InAl3PSb3 (R3m) by PBEsol+D3(BJ) => energy of formation -0.1 eV per atom
Li2ZrO3 (Cmmm) by optB86b-vdW => energy of formation -2.9 eV per atom [measured: Li2ZrO3 (C2/c): formation enthalpy -1757.3 kJ/mol (298 K)]
Zn5In2S8 (I-4m2) by PBEsol+D3(BJ) (remark: doubtful: it includes the strain energy of another functional's geometry) => energy of formation -0.8 eV per atom
MgZn5S4Se2 (P3m1) by PBEsol+D3(BJ) => energy of formation -0.9 eV per atom
BP (P63/mmc) by r2SCAN => energy of formation 0.9 eV per atom [measured: BP (cubic, F-43m): formation enthalpy -115.5 kJ/mol (298 K)]
ZrTaSi (P-62m) by PBEsol => energy of formation -0.7 eV per atom
Mg2SnGeAs4 (I-4) by LDA (remark: doubtful: it includes the strain energy of another functional's geometry) => energy of formation -0.3 eV per atom
Ba2SnS4 (Ama2) by MACE-MPA-0 (machine-learned potential) => energy of formation -1.4 eV per atom